At the r2SCAN+rVV10 level, the reaction WF6 → WF5* + F* (dissociative adsorption) on tungsten (110) surface with half a monolayer of oxygen adsorbed in three-fold hollows in a (2×1) pattern (1.13 nm² cell) (remark: a structure isn't fully relaxed; the saddle covers only part of the step; the saddle may be that of another motion) shows a TS bond length of the W–F bond that is cleaved of 2.97 Å and a lower limit of the transition-state imaginary frequency of 50 1/cm.